Calculated properties

SrPdAl4 (Pmma)
functional: r²SCAN
imaginary part of the interband dielectric function at 3 eV: 19
imaginary part of the interband dielectric function at 5 eV: 4.8

tetragonal La$_{2}$Pd$_{3}$InGa$_{4}$ (P-4m2, no. 115)
functional: r²SCAN
imaginary part of the interband dielectric function at 0.5 eV: 82
imaginary part of the interband dielectric function at 0.75 eV: 43
imaginary part of the interband dielectric function at 1 eV: 30
imaginary part of the interband dielectric function at 1.25 eV: 25
imaginary part of the interband dielectric function at 1.5 eV: 20
imaginary part of the interband dielectric function at 2 eV: 16

rhombohedral AgIn$_{4}$SnS$_{8}$ (R3m, no. 160)
functional: r²SCAN
imaginary part of the interband dielectric function at 3 eV: 3.4
imaginary part of the interband dielectric function at 5 eV: 10

cubic LiMgPtSn (F-43m, no. 216)
functional: r²SCAN
imaginary part of the interband dielectric function at 0.5 eV: 31
imaginary part of the interband dielectric function at 0.75 eV: 11
imaginary part of the interband dielectric function at 1 eV: 4.0
imaginary part of the interband dielectric function at 1.25 eV: 2.2
imaginary part of the interband dielectric function at 1.5 eV: 1.6
imaginary part of the interband dielectric function at 2 eV: 0.95

orthorhombic NbMoC (Fdd2, no. 43)
functional: r²SCAN
imaginary part of the interband dielectric function at 3 eV: 19
imaginary part of the interband dielectric function at 5 eV: 13

tetragonal MoRuZn (I4mm, no. 107)
functional: r²SCAN
imaginary part of the interband dielectric function at 3 eV: 25
imaginary part of the interband dielectric function at 5 eV: 12

Sr2Ag4Sn3Ge (P-4m2)
functional: r²SCAN
imaginary part of the interband dielectric function at 3 eV: 10
imaginary part of the interband dielectric function at 5 eV: 5.3

trigonal CaCo$_{2}$ZnGe$_{2}$ (P-3m1, no. 164)
functional: r²SCAN
imaginary part of the interband dielectric function at 0.5 eV: 41
imaginary part of the interband dielectric function at 0.75 eV: 22
imaginary part of the interband dielectric function at 1 eV: 14
imaginary part of the interband dielectric function at 1.25 eV: 17
imaginary part of the interband dielectric function at 1.5 eV: 23
imaginary part of the interband dielectric function at 2 eV: 14

tetragonal Ca$_{2}$Ag$_{3}$GaAl$_{4}$ (P-4m2, no. 115)
functional: r²SCAN
imaginary part of the interband dielectric function at 3 eV: 12
imaginary part of the interband dielectric function at 5 eV: 4.3

tetragonal BaAu$_{2}$Sn$_{2}$ (I4/mmm, no. 139)
functional: r²SCAN
imaginary part of the interband dielectric function at 0.5 eV: 28
imaginary part of the interband dielectric function at 0.75 eV: 23
imaginary part of the interband dielectric function at 1 eV: 30
imaginary part of the interband dielectric function at 1.25 eV: 20
imaginary part of the interband dielectric function at 1.5 eV: 16
imaginary part of the interband dielectric function at 2 eV: 12

Zr2AuGa (P4/mmm)
functional: r²SCAN
imaginary part of the interband dielectric function at 0.5 eV: 81
imaginary part of the interband dielectric function at 0.75 eV: 49
imaginary part of the interband dielectric function at 1 eV: 26
imaginary part of the interband dielectric function at 1.25 eV: 20
imaginary part of the interband dielectric function at 1.5 eV: 16
imaginary part of the interband dielectric function at 2 eV: 13

WMoB (Fmmm)
functional: r²SCAN
imaginary part of the interband dielectric function at 0.5 eV: 63
imaginary part of the interband dielectric function at 0.75 eV: 33
imaginary part of the interband dielectric function at 1 eV: 22
imaginary part of the interband dielectric function at 1.25 eV: 24
imaginary part of the interband dielectric function at 1.5 eV: 25
imaginary part of the interband dielectric function at 2 eV: 23